Calculated properties

## trigonal AlBN$_2$ [P3m1], (0001) biaxial strain, ε = -0.5%
DFT-HSE06 results
calculated direct band gap: 6.634 eV